| compound | case | functional | force pulling the AlF back (at 59.94 fs) [eV/Å] | force pulling the AlF back (at 72.04 fs) [eV/Å] | force pulling the AlF back (at 87.09 fs) [eV/Å] | force pulling the AlF back (at 105.87 fs) [eV/Å] | force pulling the AlF back (at 122.83 fs) [eV/Å] | force pulling the AlF back (at 140.15 fs) [eV/Å] |
|---|---|---|---|---|---|---|---|---|
| fluorinated α-Al2O3(1-102), with 8.2 terminal F and 8.2 bridging F per nm² | recoil ejection of AlF from the surface, kick along the outward normal to the group AlF as a whole with ligands that it shared with its neighbours, which has 5 Al-O and 2 F-Al bonds to the surface and whose Al lies 3.19 Å below the highest atom, 1.22 nm² cell at 0 K, one trajectory after a recoil of 21.16 eV | r2SCAN molecular dynamics | 2.61 | 1.29 | 3.46 | -7.61 | -2.89 | 5.67 |